Calculated properties

[r2SCAN+D3(BJ)] InO3Sb (R-3), atomically thin sheet, 1-layer slab: cleavage energy = 0.24 J m-2
[r2SCAN+rVV10] BrCoSe (Pmmn), atomically thin sheet, 2L: cleavage energy = 0.30 J m-2